Computed values

Q: What does r2SCAN with independent particles and HSE06's gap, where absorption reaches 1 per μm give for Ca4Mg3H14 [P-62m] (remark: by direct transitions alone, 0.27 eV above the indirect gap)?
A: The photon energy at α = 1 × 10⁴ cm⁻¹ is 4.48 eV.

Task: estimate the r2SCAN+rVV10 result for Ag2 Cd1 Si1 Te4 [I-42m, no. 121].
Answer: heat of formation -0.18 eV/atom